First-principles data

BaPbCl4 in P4/mmm
functional: HSE06
second-order elastic constant C33: 62.60 GPa
second-order elastic constant C44: 7.07 GPa
Poisson's ratio (Voigt–Reuss–Hill average): 0.351
longitudinal acoustic velocity (polycrystalline average): 3.391 km s⁻¹
S-wave velocity of the polycrystalline material: 1.623 km s⁻¹
θD from elastic constants: 173.3 K

F4 W1 in I4/mmm, No. 139
functional: LDA
second-order elastic constant C33: 80.84 GPa
second-order elastic constant C44: 23.74 GPa
Poisson's ratio (Voigt–Reuss–Hill average): 0.260

Ni1 Pd2 Sn1 in P4/nmm, No. 129
functional: PBEsol
second-order elastic constant C33: 212.3 GPa
second-order elastic constant C44: 77.00 GPa
Poisson's ratio (Voigt–Reuss–Hill average): 0.369
longitudinal acoustic velocity (polycrystalline average): 4.767 km s⁻¹
S-wave velocity of the polycrystalline material: 2.171 km s⁻¹
θD from elastic constants: 297.9 K

Bi2 Ni1 Ru1 Ti2 in I-42d, No. 122, on the lattice of Zr2RuNiBi2
functional: HSE06
second-order elastic constant C33: 153.4 GPa
second-order elastic constant C44: 37.55 GPa
Poisson's ratio (Voigt–Reuss–Hill average): 0.299
longitudinal acoustic velocity (polycrystalline average): 3.961 km s⁻¹
S-wave velocity of the polycrystalline material: 2.122 km s⁻¹
θD from elastic constants: 256.6 K

Se2 Zr3 in I4/mmm, No. 139
functional: GFN1-xTB (tight binding)
remark: doubtful: it relaxed to a cell whose proportions differ from the given one's by over 8%
second-order elastic constant C33: 42.61 GPa
second-order elastic constant C44: 18.53 GPa
Poisson's ratio (Voigt–Reuss–Hill average): 0.318
longitudinal acoustic velocity (polycrystalline average): 3.336 km s⁻¹
S-wave velocity of the polycrystalline material: 1.725 km s⁻¹
θD from elastic constants: 198.5 K

F6 Ge1 Li2 in R3, No. 146
functional: PBEsol
second-order elastic constant C33: 61.88 GPa
second-order elastic constant C44: 14.79 GPa
Poisson's ratio (Voigt–Reuss–Hill average): 0.266
longitudinal acoustic velocity (polycrystalline average): 4.495 km s⁻¹
S-wave velocity of the polycrystalline material: 2.536 km s⁻¹
θD from elastic constants: 379.4 K

Ge1 O6 Ta1 Y1 in P-31c, No. 163
functional: r²SCAN
second-order elastic constant C33: 205.0 GPa
second-order elastic constant C44: 82.28 GPa
Poisson's ratio (Voigt–Reuss–Hill average): 0.300
longitudinal acoustic velocity (polycrystalline average): 6.482 km s⁻¹
S-wave velocity of the polycrystalline material: 3.466 km s⁻¹
θD from elastic constants: 500.9 K

Cl6 Hg1 Rb1 Tl1 in P312, No. 149
functional: BLYP
second-order elastic constant C33: 11.91 GPa
second-order elastic constant C44: 4.59 GPa
Poisson's ratio (Voigt–Reuss–Hill average): 0.353
longitudinal acoustic velocity (polycrystalline average): 2.259 km s⁻¹
S-wave velocity of the polycrystalline material: 1.077 km s⁻¹
θD from elastic constants: 108.6 K